First-principles data

hydrogen-passivated Si(100)-2×1 surface with a single H on every dimer atom, C atom (in CH3; bonded to 3 H, and to Si of the surface) of reacted CH2 (turned into CH3 (with H from the slab, on Si)), surface concentration Γ = 0.85 nm⁻² by PBEsol ΔSCF on r²SCAN+rVV10 geometries (remark: other products may be lower) → C 1s binding energy (referenced to the vacuum level of the adsorbate-free surface, calibrated to one measured line) 288.78 eV
gaseous ZrF3(NMe2), name: (dimethylamido)trifluorozirconium by ωB97X-D3(BJ) → Zr–F distance (center to ligand) 1.921 Å, Zr–N distance 1.995 Å, narrowest F–Zr–F angle 107 degrees, widest angle at zirconium between two Zr–F bonds 113 degrees, fluorine–zirconium–nitrogen angle 108 degrees
isolated Li atom on free-standing monolayer 1H-MoS₂ with one Nb-for-Mo substitution by HSE06+rVV10 on r²SCAN+rVV10 geometries (remark: not checked against measurements) → barrier to cross the sheet from its landing position 5.33 eV
KAu₄Sn₆ [Fddd, no. 70], crystal structure from r²SCAN, cell edges a, b, c in order of increasing length by HSE06 → ballistic-limit conductance per cross-sectional area, current crossing the (111) plane 0.326 ×10¹⁵ S/m²
amorphous indium-zinc oxide (5:1 In:Zn), O atom (bonded to 3 In; to 4 In without the defect; 3.75 Å from the defect) at interstitial H (charge +1; as a hydroxyl; nearest metals Zn at 2.6 Å, In at 2.7 Å, Zn at 2.8 Å, In at 2.9 Å and In at 3.2 Å) by r2SCAN (remark: not checked against measurements; a learned potential made the glass; without the cell's charged background, about 0.2 eV higher per unit of positive charge; with the core hole its sign may differ) → initial-state ΔBE(O 1s) vs. the O mean in the defect-free film -0.23 eV, change in the atom's initial-state O 1s binding energy on introducing the defect 0.14 eV
a-InGaZnO₄, Ga atom (bonded to 4 O; 3.85 Å from the defect) at an O vacancy holding two H (charge +2; as one H on metal and a hydroxyl; the missing O was bonded to 1 In, 1 Ga and 1 Zn; nearest metals Zn at 1.9 Å, Ga at 2.0 Å, In at 2.5 Å, Ga at 2.7 Å and Ga at 3.1 Å) by r2SCAN (remark: such values missed their lab check; a learned potential made the glass) → ⁷¹Ga C_Q 27.8 MHz, EFG asymmetry parameter η 0.46
hydroxyl-covered monoclinic HfO₂(-111) with OH densities of 2.3 nm⁻² (terminal) and 2.3 nm⁻² (bridging), Cl atom (bonded to Zr, and to Hf of the surface; one of 2 alike) of intact adsorbed ZrCl4, surface concentration Γ = 0.76 nm⁻² by PBEsol ΔSCF on r²SCAN+rVV10 geometries (remark: its lab check passed, but had no case like this; at best metastable, as a reacted form is lower; a bond of the surface opens) → Cl 2p3/2 binding energy (referenced to the vacuum level of the adsorbate-free surface, calibrated to one measured line) 203.72 eV
gas-phase reaction SiMe3F → SiMe3 + F by PBE0-D3(BJ) → ΔH_diss(298 K) of the bond 640.6 kJ/mol, ΔS of reaction at T = 298 K and p = 1 bar 143 J/(mol K)
Co substituting for Si at the Σ3 (112)[1-10] symmetric tilt grain boundary in fluorite CoSi2, 0.96 solute atoms/nm² by PBEsol (remark: the functionals differ on the solute's moment) → cobalt solute magnetic moment 0.77 μ_B
SiO2 on Si(001) (model 2), Si atom (bonded to 1 H at 1.48 Å and 4 O at 1.69 to 1.81 Å; bonded to the added H; 2.6 Å into the amorphous SiO2 from the interface) at interstitial H (charge -1; 3.8 Å into the amorphous SiO2 from the interface) in a stack by HSE06 ΔSCF (remark: atoms' shifts narrowly missed their lab check; one small model of the interface; the frozen core made Si's shifts 12% too large in test molecules) → Si 2p core-level shift relative to the same atom in the defect-free structure -2.13 eV
reaction [Co(H₂O)₆]²⁺ + CH₄N₂O ⇌ [Co(CH₄N₂O)(H₂O)₅]²⁺ + H₂O in aqueous solution, ligand, in any protonation state: urea by r²SCAN-D4/SMD//B3LYP-D4 with no outer waters (remark: the same calculation in ωB97M-V/SMD missed its lab check; the method's mean absolute error on like measurements is 8.8 log units) → log10 of the association constant at 25 °C 0.8
Ge(100)-(2×1), with one OH and one H on each dimer, and every OH on the same side of the row, loss peak (mostly the Ge-H stretch of GeH bonded to three Ge) in the infrared difference spectrum (after less before, reacting groups only, field normal to the surface, 20 cm-1 line width) of the step O-H* + MoO2Cl2 → O-MoO2Cl* + HCl, 1.3 nm² cell by r²SCAN+rVV10 (remark: the product may have lower forms) → harmonic frequency ω 2069 1/cm
surface-hydroxylated alpha-Al₂O₃(0001) with bridged OH groups at an areal density of 15.3 nm⁻², ordered monolayer of the silanetriol C18H40O3Si (O-H* + R-Si(OH)3 → O-Si(OH)2R* + H2O, R = octadecyl), 5.11 molecules/nm², 1 per cell by rev-vdW-DF2 (remark: this kind of calculation missed its lab check; the silanes aren't cross-linked) → SAM thickness (uncoated surface's top atom to molecules' top atom, H atoms excluded) 22.6 Å
surface reaction MoO₂Cl₂_ads → MoOCl₂_ads + O_ads on Mo(321) with 10.8 × 10¹⁴ cm⁻² of preadsorbed O, simulation cell of 1.11 nm² in the surface plane by harmonic transition-state theory on optB88-vdW//rev-vdW-DF2 (remark: the same calculation in rev-vdW-DF2 missed its lab check on clean surfaces' barriers; the barrier may be far too high, as the path may not begin at the reactant's lowest pose; the saddle has no imaginary mode on a rigid slab; the layer rearranges into a higher form than its reference, and a lower one may exist; an earlier saddle may be higher; may be too fast, as any rise to the separated fragments isn't counted) → log10(reaction probability per collision from the gas) at 300 °C, site blocking by the layer ignored 0.0
removal of one neutral NH₂ fragment from the free GeCl₃(NH₂)⁻ ion to leave GeCl₃⁻ by ωB97M-V//ωB97X-D3(BJ) (remark: not checked against measurements) → dissociation energy (T = 0 K) 1.13 eV
OSG (SiCOH) with one methyl group per Si atom (modeled as Si₂₂C₂₂O₃₃H₆₆), reaction Si-O + HBr → Si-Br + H-O of one molecule with one Si-O bond, attack on Si bonded to 3 O and 1 C, cleaving one typical 1.63 Å bond to O that bridges 2 Si at 133° by r²SCAN+rVV10 (remark: the glass is a bond-switching model; rough, as the saddle's unstable mode wasn't resolved) → change in zero-point energy from the isolated gas molecule and empty glass to the transition state 0.12 eV
amorphous In-Ga-Zn oxide (In:Ga:Zn = 4:2:3), In atom (neighbours O at 2.07, 2.17, 2.18, 2.23, 2.26 and 2.35 Å; nearest metal Zn at 3.17 Å; 2.71 Å from the defect) at interstitial H (charge +1; as a hydroxyl; nearest metals In at 2.6 Å, In at 2.6 Å, In at 2.7 Å, Ga at 2.8 Å and In at 3.0 Å) by LAK ΔSCF on r²SCAN geometries (remark: not checked against measurements; a learned potential made the glass; without the cell's charged background, about 0.2 eV higher per unit of positive charge) → In 3d core-level shift (CLS) from the mean In binding energy in the pristine film 0.27 eV
Ti3AlC [Pm-3m], r2SCAN structure by HSE06 + Boltzmann transport with a constant mean free path (remark: the same calculation in r2SCAN missed its lab check; the lattice has imaginary phonons at 295 K in one or more functionals) → ordinary Hall effect (OHE) coefficient at 295 K (weak field, negative for electrons) 2.40 ×10⁻¹⁰ m³/C
nitrogen incorporated in place of oxygen in an amorphous oxide of In, Ga and Zn in the atomic ratio 2:2:1, oxygen position formerly bound to one gallium (1.89 Å) and two indium atoms (2.08, 2.09 Å) by HSE06 (relaxed in HSE06) (remark: a learned potential made the glass; not checked against measurements, and a related check on crystals missed; one site in one model) → effective two-electron correlation energy (U_eff) -1.15 eV
CuAu-I ordered In₀.₅Ga₀.₅As [P-4m2, no. 115], Crᵢ migration, an ordered alloy, path: the lowest for long-range travel within one plane, charge +1 by r2SCAN (remark: a rival form or path lies close; not checked against measurements) → migration barrier at a hydrostatic volumetric strain of -1.5% 0.404 eV, migration barrier at a hydrostatic volumetric strain of +1.5% 0.343 eV, migration energy at -2% biaxial strain in the (001) plane 0.425 eV, migration energy at +2% biaxial strain in the (001) plane 0.325 eV, activation energy for migration in the most favorable orientation, uniaxially stressed to -1% strain along [100] in tetragonal-cell indexing 0.380 eV, activation energy for migration in the most favorable orientation, uniaxially stressed to +1% strain along [100] in tetragonal-cell indexing 0.353 eV
splitting of adsorbed SiI₃N(CH₃)₂ into adsorbed SiI₂N(CH₃)₂ and one iodine adatom on the silicon-terminated (210) face of TiSi (axis lengths b < c < a) by r²SCAN+rVV10//rev-vdW-DF2 (remark: the same calculation in rev-vdW-DF2 missed its lab check) → barrier height from the adsorbed reactant to the transition state 0.18 eV, Ea,app (from the gas-phase reactant) -1.15 eV
one Li atom on free-standing pristine monolayer 1H-WSe₂, at 4% biaxial tension, at its final position after adsorption by r²SCAN+rVV10 → Bader charge of Li 0.90 e, distance of closest approach between Li and Se atoms 2.50 Å, distance of closest approach between Li and W atoms 3.06 Å
α-quartz silica [P3₂21, no. 154], nitrogen-gallium pair (N_O–Ga_Si), charge +1, spin 1/2, about C1 symmetry, nucleus: Si with 3 O at 1.59 to 1.63 Å and 1 N at 1.82 Å, 1.82 Å from the atom with the most spin by PBEsol on HSE06 geometries (remark: the isotropic part lacks core polarization) → isotropic hyperfine interaction with the ²⁹Si nucleus 12.9 MHz, anisotropic ²⁹Si hyperfine constant b (A∥ = a + 2b) -1.18 MHz
cyclo[CCHCHCH(O)CHCH]* → cyclo[CCCHCH(O)CHCH]* + H* on Ru(10-15) by rev-vdW-DF2 → stretched C-H bond length in the TS geometry (bond breaking) 1.65 Å, modulus of the imaginary harmonic frequency of the transition structure on a rigid slab 722 1/cm, net adsorbate charge at the transition state from Bader analysis -1.30 e, ΔE_ZPE‡ for the forward reaction -0.18 eV
solid W(C2H4)2(CO)4, molecular crystal, space group Aea2, 2 formula units per primitive cell by rev-vdW-DF2 (remark: this method missed its lab check on differences between like compounds; this functional's sublimation energies depend on the pseudopotentials) → sublimation energy at 0 K without ZPE 78.3 kJ/mol, ΔH_subl at T = 298 K 72.7 kJ/mol, negative of the intermolecular lattice energy 78.7 kJ/mol, conformational energy change from the in-crystal to the relaxed gas-phase geometry -0.4 kJ/mol
Co solute at the CSL-matched Cu(111)‖Ti(0001) interface, Γ = 1/0.66 atoms/nm², 4:3 interface supercell, twisted by 30°, Ti lattice strained -0.6% and -0.6% by PBEsol (remark: not checked against measurements; an idealized interface, with no sites tried inside the Ti) → ΔE_seg for the most stable segregation site, bulk Cu substitutional reference (negative = attractive) -0.55 eV
clean molybdenum (110) versus OH-terminated amorphous SiO₂ (4.1 OH/nm²), initial uptake of (diisopropylamino)silane after the inhibitor aniline (100 Pa; a full layer wherever it stays), precursor partial pressure 10 Pa by transition-state theory on optB88-vdW//r²SCAN+rVV10 (no better than guessing on published processes) (remark: r2SCAN+rVV10 missed its lab check on sticking probabilities; first steps on ideal surfaces, not a film's selectivity; one patch of a glass that a learned potential made; the limits are for a further step that takes 1 s or no time; the reference surface relaxed to a lower form; the slab has a lower form; this approach missed its lab check on selectivity; uptake on Mo(110) is rough) → lower bound on the uptake rate on Mo(110) relative to that on SiO₂ at 150 °C, as log10 -19.3, lower bound on the uptake rate on Mo(110) relative to that on SiO₂ at 250 °C, as log10 -16.7, lower bound on the uptake rate on Mo(110) relative to that on SiO₂ at 350 °C, as log10 -14.8, upper bound of log_10(r_Mo(110)/r_SiO₂), r = uptake rate, at 150 °C -15.3, upper bound of log_10(r_Mo(110)/r_SiO₂), r = uptake rate, at 250 °C -13.5, upper bound of log_10(r_Mo(110)/r_SiO₂), r = uptake rate, at 350 °C -12.1
short-circuited metal-ferroelectric-metal capacitor of P4mm BaTiO₃(001) with RuO₂-terminated SrRuO₃(001) as the metal, 17 cation planes thick, ending in BaO, cubic perovskite SrRuO3 strained to fit the film, abrupt single-domain model, with Ca in place of all the outermost cations at its top interface, polarized toward the top interface by RPBE on r²SCAN+rVV10 geometries (remark: the same calculation in HSE06 missed its lab check; sensitive to spin; a band edge may be pinned at the Fermi level) → n-type SBH (polarization away from the interface) 0.89 eV, electron barrier height for polarization directed toward the interface 0.20 eV, Φp (P pointing away from the interface) 1.00 eV, hole Schottky barrier height with polarization pointing toward the interface 1.68 eV
TaRh₂ [Pnma, no. 62], r2SCAN-relaxed structure, b < a < c by r²SCAN + spin-orbit coupling + Boltzmann transport with a constant mean free path (remark: not checked against measurements) → transverse orbital magnetoresistance ratio averaged over three axes for field times mean free path of 100 T nm 2.9 %, transverse orbital magnetoresistance ratio averaged over three axes for field times mean free path of 1000 T nm 89 %, longitudinal Lorentz-force magnetoresistance Δρ/ρ0 (three-axis mean, B × mean free path = 100 T nm) 0.85 %, longitudinal Lorentz-force magnetoresistance Δρ/ρ0 (three-axis mean, B × mean free path = 1000 T nm) 15 %
isolated system of one neutral ruthenium atom and one neutral iridium atom, lowest electronic state found, classical scattering, repulsive part of the potential, vs. center-of-mass energy by scalar-relativistic CCSD(T) (remark: not checked against measurements) → elastic momentum-transfer cross section Qm at 100 eV 4.83 Å²
gaseous P(SiH3)2⁺, singlet, rearranged, cation of: bis(silyl)phosphorus by ωB97X-D3(BJ) → q_Hirshfeld(P) 0.06 e
amorphous Si3N4, one Ar atom, at one cell's bottleneck, centred 1.92 Å from the nearest atom of the undisturbed glass, closest contact Ar to N 2.36 Å, at the transition state by r²SCAN+rVV10 (remark: a learned potential made the glass; bonds of the glass change; the gas only turns or shifts at the saddle; counted from a lower form of the glass; a lower path may be missing) → Bader charge on Ar -0.12 e, maximum atomic displacement of the glass 1.21 Å, distortion energy of the glass matrix 3.51 eV